DFT results

Q: What does DFT-HSE06 give for SnCsAsSe<sub>3</sub> (space group R3m)?
A: The computed electronic band gap is 1.59 eV.

Q: What does PBE0 give for NaPF<sub>6</sub> (space group F-43m)?
A: The computed electronic band gap is 10.58 eV.

Task: estimate the DFT-r2SCAN result for Zn<sub>3</sub>Ru<sub>3</sub>Lu<sub>2</sub> (space group R-3m).
Answer: computed electronic band gap 0.00 eV

Task: estimate the DFT-PBE result for Ti5ON4 (space group I4/m).
Answer: computed electronic band gap 0.00 eV